When CaNiMnGe₂ (I4̄m2) is calculated with r²SCAN, the mean atomic volume is 17.4 Å3/atom.
We ran vdW-DF-cx on CdBeSSe (P3m1) and found that its mean atomic volume is 20.9 Å3/atom.